r2SCAN predicts that a Zn atom (neighbours O at 1.91, 1.92 and 2.02 Å; H at 1.87 Å; nearest metal Ga at 2.96 Å; 1.87 Å from the defect) at interstitial H (charge -1; as H on metal; nearest metals Zn at 1.9 Å, In at 1.9 Å, Ga at 2.6 Å, In at 2.8 Å and Zn at 2.8 Å) in amorphous In-Ga-Zn oxide (In:Ga:Zn = 1:3:2) (remark: such values missed their lab check; a learned potential made the glass; usually not the lowest form at this charge; includes a lasting rearrangement of the glass) has a quadrupole coupling C_Q of ⁶⁷Zn of -32.8 MHz and a field-gradient asymmetry η of 0.84.
a collision-limit estimate on PBE0-D3(BJ) predicts that the gas-phase reaction [La(nPr)3]2 → 2 La(nPr)3 (remark: not checked against measurements) has a log10 of an upper bound on the high-pressure rate constant in s⁻¹ (200 °C) of -0.2, a log10 of an upper bound on the high-pressure rate constant in s⁻¹ (300 °C) of 3.2 and a log10 of an upper bound on the high-pressure rate constant in s⁻¹ (400 °C) of 5.5.
CCSD(T)//ωB97X-D3(BJ) gives the gas-phase reaction Al(CH3)3 + SiH3OH → Al(OSiH3)(CH3)2 + CH4 (second reactant: a molecular model of a lone silanol, in its smallest model; surface modeled: silica) (remark: not checked against measurements) a reaction enthalpy at 298 K of -173.9 kJ/mol.
LAK on r2SCAN geometries predicts that an O atom (bonded to 1 In, 1 Ga and 1 Zn; to 1 In, 1 Ga and 2 Zn without the defect; 2.38 Å from the defect) at an O vacancy (charge +2; the missing O was bonded to 2 In and 1 Zn; nearest metals In at 2.5 Å, Zn at 2.6 Å, In at 2.7 Å, Ga at 3.3 Å and Ga at 3.6 Å) in low-density a-InGaZnO₄ (ρ = 4.75 g/cm³) (remark: such values missed their lab check; a learned potential made the glass; the structure isn't a minimum in HSE06; includes a lasting rearrangement of the glass) has a quadrupole coupling C_Q of ¹⁷O of 3.70 MHz.
scalar-relativistic r2SCAN gives the isolated neutral Ni–Xe diatomic system (lowest state found, referenced to the free atoms) (remark: not checked against measurements) an interaction energy (2.2 Å apart) of 0.621 eV, an interaction energy (2.4 Å apart) of 0.154 eV, an interaction energy (2.6 Å apart) of 0.003 eV and an interaction energy (2.8 Å apart) of -0.038 eV.
scalar-relativistic r2SCAN gives the As + As system (two neutral atoms in free space) (energetically most favorable electronic state identified) a highest occupied orbital energy (0.25 Å apart) of -2.47 eV, a highest occupied orbital energy (0.3 Å apart) of -2.52 eV, a highest occupied orbital energy (0.35 Å apart) of -3.51 eV, a highest occupied orbital energy (0.4 Å apart) of -5.50 eV, a highest occupied orbital energy (0.45 Å apart) of -3.87 eV and a highest occupied orbital energy (0.5 Å apart) of -3.20 eV.
r2SCAN-D4//ωB97X-D3(BJ) predicts that the gas-phase ion-pair formation e⁻ + allyl → CH2=C=CH2⁺ + H⁻ + e⁻ (parent molecule: allyl radical) (remark: not checked against measurements) has a thermochemical threshold energy at 0 K of 11.19 eV.
transition-state theory on rev-vdW-DF2//r2SCAN+rVV10 predicts that bis(ethylcyclopentadienyl)ruthenium adsorbed on a full inhibitor layer of octylphosphonic acid (bound by OctPO3H2 + OH* → PC8H18O3* + H2O; 0.7 per nm²) on model SiOCH: methylated a-SiO₂, 2.8 Si-CH₃ nm⁻², 1.4 OH nm⁻² (1.45 nm² supercell, gas pressure 10 Pa) (remark: not checked against measurements; one patch of a glass that a learned potential made; the slab may have a lower form; with estimated vibrations) has a log10 of the equilibrium fractional coverage by the intact molecule, ignoring reactions (250 °C) of -7.3.
vdW-DF2 gives MeNH2 adsorbed on bare RuAl(110) (coverage 1.00 per nm², intact) (remark: the same calculation in r2SCAN+rVV10 missed its lab check) an adsorption energy (negative if bound) of -0.93 eV.
RPBE ΔSCF on r2SCAN+rVV10 geometries predicts that a C atom (bonded to 3 C and Ru; one of 2 alike) of intact adsorbed tricarbonyl(2,3-dimethylbutadiene)ruthenium on bare W(110) (coverage 0.88 per nm²) (remark: not checked against measurements; at best metastable, as a reacted form is lower; a charge-transfer final state, so the main line may lie higher) has a core-level C 1s binding-energy shift (relative to C bonded to 3 C and Ru in gaseous Ru(dmbd)(CO)3, after adding the adsorbate-free surface's work function) of -1.25 eV.
ωB97M-V//ωB97X-D3(BJ) predicts that gaseous IrH (name: iridium monohydride) has a Ir 5d share of the orbital emptied by vertical ionization of 100 % and a root-mean-square radius of the orbital emptied by vertical ionization of 1.1 Å.
r2SCAN+rVV10 on r2SCAN geometries gives amorphous Si₃N₄ with one added Sr atom (Fermi level at the middle of the band gap) (remark: not checked against measurements; a learned potential made the glass; no lower charge was tried; the guest binds to a flaw of the glass in some cells) a most stable charge state of 0.00 e.
r2SCAN predicts that nitrogen substituting for oxygen in amorphous indium gallium zinc oxide (In:Ga:Zn = 5:1:6) (on a threefold O site with In neighbors at 2.14, 2.20 and 2.21 Å in the pristine host, Fermi energy at the conduction band edge, with respect to ½N₂ and ½O₂) (remark: a learned potential made the glass; not checked against measurements, and a related check on crystals missed; a single hole may be bound too weakly; one site in one model) has a formation energy (charge 0) of 4.79 eV.
optB88-vdW//rev-vdW-DF2 predicts that the reaction OH* → H* + O* on Ni-terminated δ-Ni2Si(100) (axes b < a < c) (remark: the same calculation in rev-vdW-DF2 missed its lab check) has an activation barrier from the adsorbed reactant of 1.24 eV.
LAK on r2SCAN geometries gives a Ga atom (bonded to 5 O at 1.93 to 1.99 Å) in In-Ga-Zn oxide (amorphous, 1:1:2 metal atomic ratio) (defect-free, melt-quenched sample 6) (remark: such values missed their lab check; a learned potential made the glass) a quadrupole coupling C_Q of ⁷¹Ga of 11.3 MHz.
rev-vdW-DF2 predicts that the reaction AlH* → Al* + H* on Mo(110) has a Al-H distance in the transition state (breaking bond) of 2.25 Å, a magnitude of the transition state's imaginary frequency (rigid slab) of 480 cm-1, a net Bader charge on the adsorbate in the transition state of 0.21 e and a zero-point correction to the forward barrier of -0.04 eV.
r2SCAN+SOC gives CrB-type calcium monosilicide (remark: not checked against measurements) a Fermi surface area summed over both spins of 9.85 Å⁻², a mean Fermi velocity of 4.67 ×10⁵ m/s and a density of states at the Fermi level of 0.357 states/(eV atom).
ωB97X-D3(BJ) predicts that gaseous Zn(SiCl3)Cl⁺ (doublet, cation of: chloro(trichlorosilyl)zinc) has a Zn-Si distance of 2.566 Å, a Zn-Cl distance (center to ligand) of 2.064 Å and a Cl-Zn-Si angle of 179 degrees.
TASK gives a Si vacancy near the interface of SiO2 on 4H-SiC(11-20) (4-fold C-coordinated site in 4H-SiC, 3.8 Å away from interface 2) (remark: one site in one model; one charge is only metastable; the same calculation in HSE06 missed its lab check) a transition level above valence band of 4H-SiC (-3/-4) of 3.05 eV.
r2SCAN predicts that interstitial F at the Σ5 (210)[001] symmetric tilt grain boundary in CsCl-type NiAl (one solute atom per 0.73 nm²) (remark: not checked against measurements) has a Rice-Wang change in the work of separation per solute atom (negative if embrittling) (solute left where the cleavage finds it) of -2.72 eV, a change in the work of separation per area (solute left where the cleavage finds it) of -0.59 J/m² and a free-surface segregation energy from an interstitial site in bulk NiAl (negative if bound) (solute left where the cleavage finds it) of -4.75 eV.
r2SCAN+rVV10//rev-vdW-DF2 gives CHCC(CH)CHC* → CHCCHC* + CHC* on Ru(101̄5) (remark: the same calculation in rev-vdW-DF2 missed its lab check) an activation barrier from the adsorbed reactant of 0.41 eV.
spin-polarized r2SCAN+rVV10 on geometries relaxed without spin gives a short-circuited Rh(001)/PbTiO₃(001)/Rh(001) capacitor with a tetragonal P4mm film (17 cation planes thick, ending in TiO2, fcc Rh strained to fit the film, abrupt single-domain model) (remark: the same calculation in HSE06 missed its lab check; carriers spilled into the film in r2SCAN+rVV10, so barriers and fields reflect a pinned band edge, not the interface) an electron barrier (interface that the polarization points away from) of 0.67 eV, an electron barrier (interface that the polarization points toward) of -0.36 eV, a hole barrier (interface that the polarization points away from) of 1.32 eV and a hole barrier (interface that the polarization points toward) of 2.35 eV.
DD-r2SCAN gives copper substituting for silicon (Cu(Si)) in 4H-silicon carbide (hexagonal Si site, spin moment 3 μB in charge state 0 and 2 μB in charge state -1) (remark: such barriers missed their lab check, and real ones can be far lower) a classical capture barrier from the configuration-coordinate curves (hole capture at charge -1) of 1.35 eV and a Marcus capture barrier (hole capture at charge -1) of 1.14 eV.
rev-vdW-DF2 predicts that Co(CH₂CHCH₂)(CO)* → Co(CO)* + CH₂CHCH₂* on Si-terminated CoSi₂(111) (remark: this method puts whole depositions too far uphill) has a reaction energy (each species adsorbed separately) of -0.29 eV.
ωB97M-V//ωB97X-D3(BJ) predicts that the CCl₂⁺ + Br + 2e⁻ channel in electron ionization of gaseous CCl₂Br (remark: not checked against measurements) has a thermochemical threshold energy at 0 K of 11.28 eV.
r2SCAN+rVV10 gives the reaction NH3(g) + CH3* → NH2* + CH4(g) (exchange with a surface group; the molecule's H atom bonds to the surface group's C atom, and the rest of the molecule stays on the surface) at a surface Ga atom on otherwise adsorbate-free GaN(101̄0) slab with an applied in-plane strain of −3.0% (with an H-terminated N neighbour, 1.24 nm² supercell) a zero-point correction to the activation barrier (from the adsorbed state) of -0.14 eV, a zero-point correction to the transition-state energy (relative to the separated reactants) of -0.02 eV, a zero-point correction to the adsorption energy before reaction of 0.12 eV and a zero-point correction to the reaction energy (from the separated reactants to the separated products) of 0.04 eV.
rev-vdW-DF2 gives CH3CHNCH3 adsorbed on Al-terminated θ-CuAl2(001) (remark: this method missed its lab check) an adsorption energy (negative if bound) of -2.16 eV and a formation energy (against CH4(g), NH3(g) and H2(g)) of 1.30 eV.
HSE06 gives Cu2As (P4/nmm) (remark: not checked against measurements) a ballistic conductance per area (across the (001) plane) of 0.577 ×10¹⁵ S/m², a ballistic conductance per area (across the (100) plane) of 0.760 ×10¹⁵ S/m², a ballistic conductance per area (across the (110) plane) of 0.759 ×10¹⁵ S/m², a ballistic conductance per area (across the (101) plane) of 0.703 ×10¹⁵ S/m², a ballistic conductance per area (across the (111) plane) of 0.729 ×10¹⁵ S/m² and a ballistic conductance per area (mean over all planes) of 0.703 ×10¹⁵ S/m².
r2SCAN + a Boltzmann size-effect model gives MgNiGe (Pnma, no. 62) ((001)-oriented single crystal, current in the (001) plane at 90° to [010], completely diffuse boundary scattering at the surfaces) (remark: not checked against measurements; its bulk resistivity comes from a calculation that missed its lab check) a thin-film resistivity at 295 K (5 nm thick) of 47.4 μΩ cm, a thin-film resistivity at 295 K (10 nm thick) of 40.2 μΩ cm and a thin-film resistivity at 295 K (20 nm thick) of 35.8 μΩ cm.
PBEsol on rescaled r2SCAN geometries predicts that a free-standing 1.16 nm thick (100) film of Ir (Fm-3m) (6 atomic layers, with 6.7 Cl atoms/nm² adsorbed in an ordered layer on the top face, 300 K, current along [011]) (remark: not checked against measurements) has a ballistic conductance per width of 17.3 G₀/nm, a ballistic conductance per cross-sectional area of 1.17 ×10¹⁵ S/m², a ratio to the bulk's ballistic conductance per area of 0.571, a ratio to the bulk's conductivity (at the same constant relaxation time) of 0.391 and a ratio to the clean film's ballistic conductance (along the same crystal direction) of 0.672.
HSE06//r2SCAN+rVV10 predicts that a rearranged form of bare monoclinic HfO2(001), after adsorbing 5.7 HCl per nm² (1.05 nm² cell) (remark: a rebuilt layer, which a real surface needn't reach) has a highest occupied level of the slab's upper half (relative to vacuum) of -8.21 eV and a lowest unoccupied level of the slab's upper half (relative to vacuum) of -2.83 eV.
r2SCAN predicts that P-4m2 Si₃Ge with 2.5×10²⁰ Sb atoms/cm³ occupying 2.08% of the Ge positions (ordered alloy, periodic dopants in charge state q = 0, undoped lattice parameters from r2SCAN, w/o SOC) (remark: not checked against measurements; the sampled k-points may miss some valleys) has a Fermi level above the conduction band edge (undoped host with as many electrons in jellium) of 0.252 eV.